First-principles data

Within GGA-PBEsol, the (010) surface of Li4AlTaO6 (space group Amm2) (5.2 Å thick layer) is found to have a calculated band gap of 3.2 eV.
The (11-20) surface of ordered In0.5Ga0.5Sb (space group P3m1) (8.9 Å thick layer) was studied in GGA-PBE, where its electron affinity (EA) equals 3.8 eV.
Within SevenNet-l3i5 (machine-learned potential), Gd8O8Se3S (space group P-3m1) is found to have a volume per atom of 18 Å^3/atom.
Within PET-MAD-S 1.6+D3(BJ) (machine-learned potential), a neutral S vacancy (next to 1 Mo and 2 W) in WMo3S6Se2 (space group Pmm2) (24-atom cell, from the pure elements) is found to have a formation energy of 3.6 eV.
The (0001) surface of LiIn2 (space group P-3m1) (14.4 Å thick layer) was studied in GGA-PBE, where its surface energy equals 0.6 J m⁻².
A neutral Pt vacancy in PtTe2 (space group P-3m1) (27-atom cell) was studied in GGA-PBE, where its average outward breathing displacement of the defect's nearest neighbours equals 0.039 Å and its largest atomic shift in the host crystal equals 0.048 Å.
Within GGA-PBE, the (001) surface of YIn2N3 (space group Immm) (19.9 Å thick layer) is found to have a work function Φ of 4.8 eV.
Within revPBE, ordered Si0.5Ge0.5 (space group Imm2) is found to have a calculated band gap of 0.6 eV. In experiments on Si0.5Ge0.5 (alloy, amorphous), the optical gap is 1.43 eV (film, hydrogenated a-Si,Ge:H, about 50 at.% Ge, magnetron sputtered, Tauc plot).
C incorporated on the P sublattice (C_P) in Li4PH (space group C2/c) (1 out of 4) was studied in HSE06, where its calculated energy of the lowest unoccupied state relative to the highest occupied state equals 1.189 eV, its total magnetization of the cell equals 1 μB and its maximum atom-resolved spin moment equals 0.489 μB.
Within MACE-MPA-0 (machine-learned potential), the (11-20) surface of BeZn2S3 (space group P3m1) (5.5 Å film) is found to have a surface energy of 0.5 J m⁻².
Within r²SCAN, the (110) surface of CrB4 (space group Immm) (9.7 Å thick layer) (remark: doubtful: it includes the strain energy of another functional's geometry) is found to have a surface energy of 2.4 J m⁻².
Within GGA-PBEsol, MgGaN (space group P4/nmm) (remark: doubtful) is found to have a DOS near E_F (about ±0.4 eV) of 0.106 states/eV per atom.
ordered Hf0.25Zr0.75O2 (space group I-42m) was studied in GGA-PBE (remark: doubtful: it includes the strain energy of another functional's geometry), where its heat of formation equals -3.4 eV per atom.
Within GGA-PBEsol, W2CrMoO12 (space group Imm2) (remark: doubtful) is found to have a conduction-band effective mass of 8.89 m_0.
Within r²SCAN, an atomically thin sheet of MnBi2Te4 (space group R-3m) (2-layer) is found to have an electron affinity (EA) of 3.9 eV.
The (11-20) surface of ordered MgS0.5Se0.5 (space group R-3m) (9.4 Å thick layer) was studied in GGA-PBEsol, where its electron affinity (EA) equals 3.8 eV.
Bi2TeSe (space group P3m1) was studied in GFN1-xTB (tight binding), where its elastic stiffness c44 equals 23.93 GPa.
Within SevenNet-0 (machine-learned potential), a neutral N monovacancy (V_N) (site 4 of 7) in W6MoN7 (space group Cm) (42-atom supercell, referenced to the pure elements) is found to have a formation energy of 0.9 eV.
NbMo (space group Cmmm) was studied in WC, where its DOS near E_F (about ±0.2 eV) equals 0.628 states/eV per atom and its mean magnitude of the group velocity on the Fermi surface equals 7.497 10⁵ m/s.
InGaAsSb (space group P3m1) was studied in revTPSS, where its DOS near E_F (about ±0.4 eV) equals 0.071 states/eV per atom.
A neutral Y-on-Nb antisite (Y_Nb) (site 1 of 2) in LaYNb2O8 (space group C2) (24-atom supercell, referenced to the pure elements) was studied in GGA-PBEsol, where its formation energy equals 3.6 eV.
The (010) surface of ordered Sn0.5Si0.5O2 (space group Cmmm) (12.9 Å thick layer) was studied in GGA-PBEsol, where its electron affinity (EA) equals 5.8 eV.
Within GGA-PBE, S substituting for N (site 1 of 6) in ScGaAlN3 (space group P3m1) (5.56% S) is found to have an a-axis length of 3.313 Å, a length of lattice vector c of 16.13 Å, an average of the 4 shortest interatomic distances from the doping site of 2.423 Å and a lattice volume change on a per-atom basis of 3.582 %.
Within MS2, Sr2HfZrO6 (space group C2/m) (remark: doubtful: it includes the strain energy of another functional's geometry) is found to have a heat of formation of -3.5 eV per atom.
CdSn2Te3 (space group P-3m1) was studied in r²SCAN (remark: doubtful), where its DOS near E_F (about ±0.4 eV) equals 0.168 states/eV per atom.
Within HSE06, the (100) surface of marcasite-type OsSb2 (8.9 Å thick layer) is found to have a work function Φ of 4.9 eV.
Within r²SCAN, a neutral O vacancy (next to 1 Ti) in Ba2ZrTiO6 (space group Cm) (30-atom cell) (remark: doubtful: the moment doesn't fit the electron count, so bands are partly filled on this k-mesh) is found to have a total magnetization of the cell of 1.876 μB and a maximum atom-resolved spin moment of 0.307 μB.
The (11-20) surface of YScInN3 (space group P3m1) (5.0 Å film) was studied in GGA-PBE, where its average nearest-neighbor distance ⟨d_NN⟩ equals 2.150 Å, its vertical distance between the film's topmost and bottommost nuclei equals 3.446 Å and its shortest interatomic distance d_min equals 2.029 Å.
Mo3SSe3Te2 (space group Cm) was studied in PBE+D3(BJ), where its volume per atom equals 21 Å^3/atom.
Sr2HfRuO6 (space group I4/m) was studied in r²SCAN, where its DOS near E_F (about ±0.4 eV) equals 0.248 states/eV per atom, its degree of spin polarisation around E_F equals -99.35 % and its maximum atom-resolved spin moment equals 1.453 μB.
The (100) surface of ZnSiO3 (space group C2/m) (5.9 Å thick layer) was studied in LDA, where its VBM depth below vacuum equals 7.4 eV.
Within GGA-PBE, GeSi2N4 (space group Pm) (remark: doubtful: it includes the strain energy of another functional's geometry) is found to have a heat of formation of -0.7 eV per atom.